Calculated properties

[B3LYP-D4/C-PCM] second transition state in the aqueous cleavage of the Si-Sb bond of Si(OH)3-SbH2 (a cluster model of antimony-doped silicon) by HF, 3 further explicit waters, etchant at 1 mol/L, associative path; at this point: Si-Sb breaks: d(Si–Sb) for the bond to the leaving group = 3.212 angstrom, abs(ν_imag) = 90 1/cm